With r2SCAN+rVV10, we obtain for the band of the rock of CH3 bonded to N (mixed with the antisymmetric N-C stretch of CH3 bonded to N; the 3rd highest in wavenumber of 3 such; 6 modes per cell) at the reacting site after the step Ge-H* + Hf(NMe2)4 → Ge-Hf(NMe2)3* + HNMe2 on Ge(111), with one H on each top Ge atom (1.2 nm² cell) (remark: the product may have lower forms) an intensity-weighted band center in the harmonic approximation of 1083 cm-1 and a vibrational wavenumber in the harmonic approximation with hydrogen exchanged for deuterium of 831 cm-1. Calculations on the Si-C pair (Si_Al–C_As) in zinc-blende aluminum arsenide (F-43m, No. 216) (charge 0, C3v symmetry, local vibrational mode: the 3rd highest of 5 found about its light atoms, mostly of atoms other than the defect's Si and C, 2-fold degenerate, in a phonon gap) with PBEsol at r2SCAN's lattice (remark: its lab check passed, but had no case like this; further local modes may be missing) yield a harmonic vibrational frequency (64-site supercell, single k-point) of 284 cm-1. Calculations on the band of the antisymmetric N-C stretch of CH3 bonded to N (mixed with the rock of CH3 bonded to N; the higher in wavenumber of 2 such; one mode per cell) at the reacting site before the step SiMe3* → SiMe2* + Me* (earlier: SiMe3(NMe2) dissociates at its bond to NMe2) on Ir(111) with no preadsorbed species (A_cell = 1.0 nm²) with rev-vdW-DF2 (remark: such values missed their lab check in r2SCAN+rVV10) yield a harmonic frequency ω of 1104 cm-1. Calculations on the band of the antisymmetric Hf-O stretch of OH bonded to Hf (mixed with the bend of OH bonded to Hf; the higher in wavenumber of 2 such; one mode per cell) at the reacting site before the step O-H* + O-Hf(OH)3* → (O)2Hf(OH)2* + H2O (earlier: HfCl4 binds at O-H and loses Cl as HCl, then H2O replaces the grafted group's Cl with OH, releasing HCl (three times)) on α-Al₂O₃(0001) (hydroxylated, bridging OH: 15.3 nm⁻²) (A_cell = 1.4 nm²) with r2SCAN+rVV10 (remark: such values missed their lab check in r2SCAN+rVV10) yield a harmonic frequency ω of 580 cm-1. With PBEsol at r2SCAN's lattice, we obtain for the N-Al pair (N_Se–Al_Zn) in zinc-blende ZnSe (F-43m, No. 216) (charge 0, C3v symmetry, local vibrational mode: the 2nd highest of 4, 2-fold degenerate) a harmonic vibrational frequency (64-site supercell, single k-point) of 471 cm-1. With r2SCAN+rVV10, we obtain for the band of the bend of OH bonded to two Hf (the 3rd highest in wavenumber of 6 such; 3 modes per cell) on amorphous HfO₂ with 6.7 OH/nm² (A_cell = 1.2 nm²) (remark: such values missed their lab check in r2SCAN+rVV10; one small patch, and a learned potential made the glass) an intensity-weighted band center in the harmonic approximation of 801 cm-1 and a vibrational wavenumber in the harmonic approximation with hydrogen exchanged for deuterium of 604 cm-1. Calculations on a loss peak (mostly the umbrella of CH3 bonded to Al) in the infrared difference spectrum (after less before, reacting groups only, field normal to the surface, 20 cm-1 line width) of the step O-H* + O-AlMe2* → (O)2AlMe* + CH4 (earlier: AlMe3 monomer binds at O-H and loses Me as CH4) on amorphous InGaZnO₄ with 6.9 OH/nm² (A_cell = 1.2 nm²) with r2SCAN+rVV10 (remark: such values missed their lab check in r2SCAN+rVV10; one small patch, and a learned potential made the glass; noisy force constants; the product may have lower forms) yield a harmonic frequency ω of 1201 cm-1. Calculations on the band of the bend of CH bonded to two C and two Mo (mixed with the C-C stretch of CH bonded to two C and two Mo; the 3rd highest in wavenumber of 7 such; 2 modes per cell) at the reacting site before the step C5H5* + H* → CpH (earlier: CpH dissociates at a bond to H) on Mo(110) with no preadsorbed species (A_cell = 1.1 nm²) with rev-vdW-DF2 (remark: such values missed their lab check in r2SCAN+rVV10) yield an intensity-weighted band center in the harmonic approximation of 1196 cm-1. Calculations on the band of the O-H stretch of weakly hydrogen-bonded OH bonded to Si (the highest in wavenumber of 3 such; 2 modes per cell) at the reacting site after the step Hf-O-H* + ZrCl4 → Hf-O-ZrCl3* + HCl (earlier: HfCl4 binds at O-H and loses Cl as HCl, then H2O replaces the grafted group's Cl with OH, releasing HCl (three times)) on α-cristobalite SiO₂(101) with a single-silanol density of 4.9 nm⁻² (A_cell = 1.6 nm²) with rev-vdW-DF2 (remark: such values missed their lab check in r2SCAN+rVV10; the product may have lower forms) yield an intensity-weighted band center in the harmonic approximation of 3615 cm-1. Calculations on B on Ga's site next to In on Ga's site in wurtzite GaN (P63mc) (charge 0, C1 symmetry, local vibrational mode: the highest of 7 found about its light atoms) with RPBE at r2SCAN's lattice (remark: the defect has a further local mode, which wasn't calculated; may lie within the host's longitudinal optical band) yield a harmonic frequency ω of 785 cm-1. Calculations on the H-vacancy pair (Hᵢ–V_W) in 2H-tungsten disulphide (2H polytype, at the measured lattice, charge 0, Cs symmetry, local vibrational mode: the 2nd highest of 3, a bend or wag of H across its bond to S) with DFT-r2SCAN yield a harmonic frequency ω of 711 cm-1, a harmonic wavenumber with deuterium substituted for the hydrogen atom of the defect of 514 cm-1 and a harmonic frequency with ³⁴S substituted for ³²S at a site 1.35 Å from the defect's H of 711 cm-1. Calculations on the N-Mg pair (N_P–Mg_Ga) in 3C-gallium(III) phosphide (charge -1, C3v symmetry, local vibrational mode: the highest of 3, 2-fold degenerate) with DFT-r2SCAN yield a harmonic frequency ω of 519 cm-1, a harmonic vibrational frequency (64-site supercell, single k-point) of 524 cm-1 and a harmonic vibrational frequency with the defect's ¹⁴N replaced by ¹⁵N of 503 cm-1. Calculations on the band of the Mo-O stretch of O bonded to two Ga and Mo (mixed with the Ga-O stretch of O bonded to two Ga and Mo; skeletal bend at Ga bonded to five O; one mode per cell) at the reacting site after the step MoO2Cl2 → MoO2Cl* + Cl* on clean β-Ga₂O₃(010) slab (A_cell = 1.4 nm²) with rev-vdW-DF2 (remark: such values missed their lab check in r2SCAN+rVV10; other bonds also changed, which the equation doesn't show; the product may have lower forms) yield a harmonic frequency ω of 641 cm-1. With DFT-r2SCAN, we obtain for the H-Si pair (Hᵢ–Si_La) in A-lanthana (charge -2, C1 symmetry, local vibrational mode: the 2nd highest of 5) (remark: the structure may be metastable in r2SCAN) a harmonic frequency ω of 925 cm-1 and an ω_harm (¹⁶O→¹⁸O, one O at 1.71 Å from defect Si) of 924 cm-1. Calculations on N on P's site next to P on In's site in zinc-blende InP (F-43m) (charge 0, C3v symmetry, local vibrational mode: the highest of 7 found about its light atoms, 2-fold degenerate) with DFT-r2SCAN (remark: further local modes may be missing) yield a harmonic frequency ω of 589 cm-1, a harmonic vibrational frequency (64-site supercell, single k-point) of 579 cm-1 and a harmonic vibrational frequency with the defect's ¹⁴N replaced by ¹⁵N of 570 cm-1. Calculations on the band of the scissor of NH2 bonded to Ru and Si (one mode per cell) at the reacting site after the step Ru(dmbd)(CO)3 → Ru(dmbd)(CO)2* + CO (dmbd = 2,3-dimethylbutadiene) on β-Si₃N₄(0001) with NH₂ and NH coverages of 6.0 and 6.0 nm⁻² (A_cell = 1.5 nm²) with rev-vdW-DF2 (remark: such values missed their lab check in r2SCAN+rVV10; the product may have lower forms) yield a harmonic frequency ω of 1546 cm-1.